We ran DFT-LDA on vacancy-ordered double perovskite Cs2HfBr6 (Fm-3m) (remark: doubtful: it includes the strain energy of another functional's geometry) and found that its energy of formation is -2.01 eV/atom. In experiments on it, the formation enthalpy is -1793 kJ/mol, or -2.065 eV/atom (298 K).